Sb on Si's site next to Se on Si's site in diamond cubic Si (Fd-3m) (charge 0, spin 1/2, about C3v symmetry, nucleus: Se with 3 Si at 2.42 Å, part of the defect, 2.42 Å from the atom with the most spin) was studied in HSE06 (remark: probably depends on the cell's size; the isotropic part lacks core polarization; in a test radical the isotropic part was over 25% off the all-electron value), where its ⁷⁷Se A-tensor principal component of least magnitude equals 789 MHz, its principal value of A(⁷⁷Se) of intermediate magnitude equals 789 MHz and its principal value of A(⁷⁷Se) with the largest magnitude equals 846 MHz.